{"formula": "RhCo", "sg": "R-3m", "xc": "DFT (PBE)", "lattice constant a [Å]": 2.648, "lattice constant c [Å]": 12.74, "density [g/cm³]": 10.42, "mean distance to the nearest neighbour [Å]": 2.616, "shortest distance from Rh to its first shell of neighbours [Å]": 2.616, "longest distance from Rh to its first shell of neighbours [Å]": 2.648}